Calculations on an In_Pd center in CsCl-type ScPd (1 in 16) with r2SCAN meta-GGA yield a D(E) averaged from about 0.4 eV below to about 0.4 eV above E_F of 0.641 states/eV per atom. Calculations on a (110) film of Ba3Ag5 (about 9 Å thick, with Sr for the outermost Ba) with AM05 yield a work function Φ of 1.93 eV. With PBEsol+DMFT, we obtain for a Re_Co center in TaCo2 (Fd-3m, cubic) (1 in 16) a largest long-lived d-shell local moment in the paramagnetic state of 0.257 μ_B and an instantaneous d-shell moment (maximum over sites) of 1.482 μ_B. Calculations on ScInW2O8 (P-3m1, trigonal) with GGA-PBEsol yield a 50th-percentile optical transition energy of 6.636 eV. With HSE06 hybrid DFT, we obtain for the (010) face of dipotassium ditungstate (P21/c, monoclinic) (6.9 Å film) an E_surf of 0.18 J/m2. With GGA-PBEsol, we obtain for S substituting for B in KB6 (Pm-3m) (1 in 24) a substitutional energy of -1.35 eV. With r2SCAN meta-GGA, we obtain for La2YNi (P4mm, tetragonal) an a-axis lattice constant of 3.515 Å, a c of 9.303 Å, a density ρ of 6.145 g/cm3, an average nearest-neighbor distance ⟨d_NN⟩ of 3.089 Å and a closest atom–atom distance of 2.899 Å. With SOGGA11, we obtain for an Al_Ge center in Ni7Ge (Fm-3m, cubic) (1 in 4) a D(E) averaged from about 0.4 eV below to about 0.4 eV above E_F of 1.491 states/eV per atom, a spin polarisation near the Fermi level of -39.39 %, a total spin magnetic moment of the cell of 11.38 μ_B and a maximum local spin moment of 0.602 μ_B.